Computed values

crystal	functional	remark	thermochemical threshold energy at 0 K [eV]
gas-phase dissociative electron attachment e⁻ + MgCp(CF3) → MgCp + CF3⁻	ωB97M-V//ωB97X-D3(BJ)	not checked against measurements	1.30